r2SCAN meta-GGA predicts that Zn2SnO4 (P4122) with Ce on 3.12% of the Zn sites (7.7×10²⁰ cm⁻³) (periodic array of neutral dopants, site beside 4 O, at the undoped r2SCAN lattice, no spin-orbit coupling) (remark: the same calculation in HSE06 missed its lab check; the relaxation didn't fully converge; the Fermi level is uncertain) has an E_F relative to the VB edge of 3.016 eV and a doping-induced increase in optical bandgap of 1.005 eV. r2SCAN ΔSCF on r2SCAN+rVV10 geometries predicts that a C atom (bonded to 3 H and C; one of 8 alike) of intact adsorbed Ta(NtBu)(NEt2)3 on bare Mo(110) slab (adsorption density 0.65 nm⁻²) (remark: its lab check passed, but had no case like this; the hole is probably overscreened in this small cell; a charge-transfer final state, so the main line may lie higher) has a BE(C 1s) relative to the Fermi edge with single-line experimental calibration of 285.37 eV. HSE06 hybrid DFT predicts that the V_O + 2F defect close to the orthorhombic HfO2(100)/amorphous SiO2 interface (in orthorhombic HfO2, 0.3 Å from interface 1) (remark: one site in one model; this method missed its lab check) has an isotropic 17O hyperfine splitting constant of the atom bearing the most spin density, in the +1 charge state of -47.6 MHz. a mean-field microkinetic model on optB88-vdW//rev-vdW-DF2 (worse than guessing on published processes) predicts that the thermal Rh ALD recipe on Rh(211) with Rh(HFAC)(CO)2 dosed first and O2 second (doses: 10 Pa for 2 s then 100 Pa for 10 s, with 5 s purges, hfac: hexafluoroacetylacetonate) (remark: this model missed its lab check; every site acts as a step edge in the model; the precursor already loosens a ligand as it lands; the model has no sink for the precursor's carbon, so any that stays limits growth; crowding rests on a rough rule; saturation is unsure, as dense layers rebuild the surface; no growth of Rh, with solid RhF3 favoured; that may be false, as this functional puts deposition too far uphill) has a net per-cycle Rh growth at 400 °C of 0.00 atoms/nm². DFT (PBEsol) predicts that perovskite BaZrO3 with 1 Y for Zr and 1 Nb for Zr in 8 formula units (lowest arrangement found, stress-free, space group P4/m, pseudocubic axes a ≤ b ≤ c, single domain at 0 K and fixed strain) (remark: the same calculation in r2SCAN+rVV10 missed its lab check) has a directionally averaged static relative permittivity ε_r of 115, a static dielectric tensor component ε_aa of 147, a static relative permittivity along the b axis of 147 and an ε_c(0) of 49.4. optB88-vdW//rev-vdW-DF2 predicts that the reaction between AlCl3 and Co(tmeda)Cl2 giving AlCl4 and Co(tmeda)Cl on the Al/Co-terminated (110) facet of CoAl (all species adsorbed) (tmeda: tetramethylethylenediamine) (remark: the same calculation in rev-vdW-DF2 missed its lab check; the program warned about an electronic state; a lower minimum lies just before the saddle; only an estimate, as no saddle converged; further bonds break past the saddle) has an activation energy E_a (reference: reactants adsorbed separately) of 0.38 eV. ωB97M-V/SMD//B3LYP-D4 gives the intermediate in the aqueous cleavage of the Al-N bond of AlF2(H2O)-NHAl(OH)2(H2O) (a cluster model of AlN) by F⁻ (3 further explicit waters, etchant at 1 mol/L, a path on which the metal first binds the new group; at this point: with the bond whole and a new group other than water on the metal) a WBI(Al–N_leaving) of 0.38, a q_IAO(central Al) of 1.49 e and a leaving-nitrogen IAO charge of -1.05 e. r2SCAN molecular dynamics gives the recoil ejection of TiCl2 from the surface of (100) surface of TiN, initially bare, where 2.8 N per nm² are each replaced by 3 Cl (11.29 eV recoil along the outward surface normal applied to TiCl2 as a unit, bridging ligands included, 3 Ti-N and 5 Cl-Ti surface bonds, Ti 2.69 Å beneath the topmost atom, 0.71 nm² supercell, T = 0 K, single MD trajectory) a TiCl2 kinetic energy perpendicular to the surface at 13.69 fs of 9.38 eV, a TiCl2 kinetic energy perpendicular to the surface at 27.9 fs of 6.95 eV, a TiCl2 kinetic energy perpendicular to the surface at 43.75 fs of 4.99 eV, a TiCl2 kinetic energy perpendicular to the surface at 60.03 fs of 3.72 eV, a TiCl2 kinetic energy perpendicular to the surface at 84.21 fs of 2.80 eV and a TiCl2 kinetic energy perpendicular to the surface at 108.21 fs of 2.46 eV. r2SCAN meta-GGA predicts that substitutional Bi on the As site at the Ga-core undissociated 60° dislocation in GaAs (F-43m) (Burgers vector 1/2⟨110⟩, line along ⟨110⟩, glide plane (111), core structure: glide set, with a 5/7 ring and a single period, one defect per 16.0 Å of line) (remark: this method missed its lab check in Si) has a defect–dislocation binding energy for q = 0, positive for attraction of 0.81 eV. RPBE//rev-vdW-DF2 gives RuCl4 on Ru/Si-terminated RuSi(110) (CsCl type) with 14.4 Si/nm² precoverage (simulation cell of 0.97 nm² in the surface plane) (remark: the same calculation in rev-vdW-DF2 missed its lab check on clean surfaces) an adsorption energy (negative values indicate binding) of -2.52 eV and a shift in adsorption energy vs. the clean surface (positive if weaker) of -0.18 eV. PBEsol ΔSCF on r2SCAN+rVV10 geometries predicts that a Hf atom (bonded to 4 Br, and to 2 O of the surface) of intact adsorbed HfBr4 on hydroxylated monoclinic ZrO2(-111), with 4.5 bridging OH per nm² (coverage 0.75 per nm²) (remark: its lab check passed, but had no case like this; its calibration, in a metal, may not carry over; a bond of the surface opens; less sure for a transition metal in a compound) has a Hf 4f7/2 BE (vs. E_vac of the adsorbate-free surface, one-point calibration to experiment) of 21.18 eV. r2SCAN meta-GGA gives interstitial B at the coincidence interface of B20 CoSi(001) with Ta-terminated WC-type TaN(0001) (area per solute 1.54 nm², supercell with 8:21 surface cells, rotation angle 0°, in-plane strains in TaN of -0.5% and -1.5%) (remark: not checked against measurements; an idealized interface, with no sites tried inside the TaN; r2SCAN probably overstates its magnetism; the host has moments that may be an artifact; the interface was relaxed in a higher electronic state; the conductor would break within itself first) a free-surface segregation energy from an interstitial site in bulk CoSi (negative if bound), solute on the CoSi fracture surface of -2.06 eV. r2SCAN ΔSCF on r2SCAN+rVV10 geometries predicts that an N atom (bonded to 2 H and C, and to Al of the surface) of intact adsorbed MeNH2 on clean α-Al2O3(0001) surface (adsorption density 0.73 nm⁻²) has a N 1s BE (vs. E_vac of the adsorbate-free surface, one-point calibration to experiment) of 406.77 eV. r2SCAN meta-GGA gives a Zn atom (bonded to 4 O and 1 H; to 4 O without the defect; 2.18 Å from the defect) at an O vacancy with one H 2.6 Å away (charge -1; as H on metal; the missing O was bonded to 3 In and 1 Zn; the metals nearest to the vacant site are In at 1.8 Å, Zn at 2.3 Å, In at 2.3 Å, In at 2.6 Å and Zn at 2.8 Å) in amorphous In-Ga-Zn-O (In:Ga:Zn = 2:1:3) (remark: not checked against measurements; a learned potential made the glass; it may ionize in a larger cell; metals trap two of the electrons, and in HSE06 such forms are almost never as stable as charge +1; without the cell's charged background, about 0.2 eV higher per unit of positive charge; with the core hole its sign may differ) a Zn 1s XPS binding energy shift (initial-state approximation) referenced to the mean of all Zn sites in the defect-free film of 0.14 eV and a ΔE_B(Zn 1s, initial state) with respect to the same site in the defect-free cell of -0.12 eV. r2SCAN + T-matrix gives the F interstitial in C (Fd-3m) (charge state -1) (remark: not checked against measurements; rough, as an atom is too loosely held to be harmonic) a ν_res, lowest resonant scattering frequency of phonons, sharp or broad, from phase shifts of 2.4 THz. HSE06 hybrid DFT predicts that substitutional W on the In site neighboring Zn on the Ga site in ZnGaInO4 (P2/m) (Ga and Zn ordered in rows, charge +1, spin 1/2, on the In site with 6 O at a mean 2.19 Å, about C1 symmetry, nucleus: W with 6 O at 1.87 to 2.07 Å, part of the defect and with the most spin) (remark: transition-metal guests' couplings missed their lab check; much of the isotropic part may be the PAW potential's error; the PAW potential made test molecules' isotropic parts too large; the orbital term is left out, and may be large; the isotropic part lacks core polarization; in a test radical the isotropic part was over 25% off the all-electron value) has an A_iso(¹⁸³W) of -122 MHz. HSE06 on r2SCAN geometries predicts that a Ga atom (bonded to 5 O; 2.41 Å from the defect) at an O vacancy with two H 4.0 and 5.8 Å away (charge +2; as one H on metal and a hydroxyl; the missing O was bonded to 3 Ga; the metals nearest to the vacant site are Ga at 2.1 Å, Ga at 2.2 Å, Ga at 2.6 Å, Ga at 2.8 Å and Ga at 3.0 Å) in non-crystalline In-Ga oxide of metal composition In:Ga = 1:5 (remark: such values missed their lab check; a learned potential made the glass; includes a lasting rearrangement of the glass) has a ⁷¹Ga quadrupolar coupling constant C_Q of -16.8 MHz. r2SCAN+rVV10 gives the band of the C-H stretch of CH3 bonded to C (the highest in wavenumber of 3 such; 2 modes per cell) at the reacting site after the step Cu(acac)2 → Cu(acac)* + acac* on bare Ru(0001) (1.0 nm² cell) (remark: the product may have lower forms) a d_avg of the bonds involved in the stretching mode of 1.098 angstrom and a longitudinal Cartesian force constant between the bonded atoms of 28.8 eV/Å². HSE06 ΔSCF predicts that an In atom (bonded to 6 O at 2.01 to 2.42 Å; 2.7 Å from the defect's centre; 2.6 Å into the amorphous InGa3Zn2O8 from the interface) at an O vacancy with added N (charge +5; 0.3 Å into the amorphous InGa3Zn2O8 from the interface) in a stack of a-HfO2/a-InGa3Zn2O8 stack (remark: atoms' shifts narrowly missed their lab check; one small model of the interface; includes a wider rearrangement of the stack; atoms move off their sites) has a ΔBE(In 3d) vs. the interior mean of defect-free amorphous InGa3Zn2O8 of 1.01 eV. r2SCAN+rVV10 predicts that pyridine adsorbed on bare zinc-blende ZnS(110) (coverage 0.82 per nm², intact) has a minimum N-Zn distance between adsorbate N and surface Zn of 2.07 angstrom. r2SCAN on HSE06 geometries gives substitutional Al on the Hf site neighboring substitutional Ti on the Hf site in m-HfO2 (charge 0, spin 1/2, about C1 symmetry, nucleus: Hf with 7 O at 2.02 to 2.26 Å, 2.26 Å from the atom with the most spin) (remark: a lower, rearranged state exists; the isotropic part lacks core polarization) an isotropic hyperfine coupling constant of ¹⁷⁷Hf of -16.8 MHz and an axial part (A∥ − A_iso)/2 of the ¹⁷⁷Hf hyperfine tensor of -0.81 MHz. LAK on r2SCAN geometries gives an H atom (neighbours Zn at 1.60 Å (which has 3 O), In at 1.96 Å (4 O); nearest O at 2.53 and 2.81 Å) at an O vacancy holding one H (charge -1; as H on metal; the missing O was bonded to 3 In and 1 Zn; nearest metals Zn at 1.7 Å, In at 1.9 Å, In at 2.7 Å, Zn at 3.1 Å and In at 3.2 Å) in amorphous In-Ga-Zn-O (In:Ga:Zn = 5:1:6) (remark: such values missed their lab check, which had only other elements; a learned potential made the glass; metals trap two of the electrons, and in HSE06 such forms are almost never as stable as charge +1) a ²H QCC (C_Q) of 0.083 MHz and a quadrupolar asymmetry parameter η_Q of 0.06. r2SCAN+rVV10 predicts that La-substituted polar orthorhombic HfO2 with La on 6.25% of cation sites and 1.56% of the O sites vacant to compensate it ((001) layer under equibiaxial strain of -3%, one Hf30La2O63 special quasi-random cell, domain-wall-free polarization reversal through the tetragonal phase) (remark: not checked against measurements; the tetragonal structure is distorted) has an energy barrier to polarisation reversal, ΔE_b of 86.6 meV per formula unit, a relative energy of the reversed state (initial state = 0, dopants not redistributed) of 59.8 meV per formula unit and a P_s = ΔP/2 along the c axis of 56.1 μC/cm2. DD-PBE0 on r2SCAN geometries predicts that an added Ir atom in a-La2O3 (in charge state +3, E_F = (E_VBM + E_CBM)/2, averaged over the most favourable site per cell) (remark: not checked against measurements; a learned potential made the glass; the glass settled further in some cells) has a dissolution energy with respect to a free Ir atom of -4.94 eV.